Calculated properties

[CCSD(T)//PBE0-D3(BJ)] gas-phase reaction TaF2(OH)3 → TaF2(OH)2 + OH (remark: not checked against measurements): bond dissociation enthalpy, ΔH_298 = 486.0 kJ/mol
[ωB97M-V//PBE0-D3(BJ)] gas-phase reaction AlMeCl2(NMe3) → AlMeCl2 + NMe3 (remark: this method missed its lab check): bond dissociation enthalpy, ΔH_298 = 157.1 kJ/mol, ΔG (298 K, 1 bar) = 105 kJ/mol, ΔG (500 K, 1 bar) = 70 kJ/mol, ΔG (700 K, 1 bar) = 36 kJ/mol